Computed values

Compound & Method & Remark & Minimum activation energy for surface diffusion by hopping [eV] \\
\hline
a single Co adatom on one layer of pseudomorphic Pt on Ru(0001) & GGA-PBEsol & not checked against measurements; the added element's arrangement is assumed & 0.106 \\
a single Mo adatom on W(110) with Zr in a quarter of its top layer & r²SCAN+rVV10 & not checked against measurements; the added element's arrangement is assumed & 2.128 \\
single Cu adatom on diamond(111), with one H on each top C atom & rev-vdW-DF2 & the same calculation in r2SCAN+rVV10 missed its lab check on barriers; a lower site between the capping atoms may have been missed & 0.006 \\
isolated Cu adatom on Mo(110) whose top layer contains Zr at a fraction of 1/4 & RPBE & not checked against measurements; the added element's arrangement is assumed & 0.550 \\